Computed values

| Crystal | Symmetry | Case | Functional | Remark | Electron effective mass [m0] |
|---|---|---|---|---|---|
| Ge2Bi2Te5 | Cm, #8 | - | GLLB-SC | - | 0.11 |
| Si3Ge5O16 | P1, #1 | at p = 6 GPa | PBEsol | - | 0.43 |
| TiAl2BaO6 | P4/mmm, #123 | - | r2SCAN | - | 1.05 |
| PbBi2O6 | P-31m | - | WC | doubtful: the gap is so narrow that the bands may be inverted | 0.42 |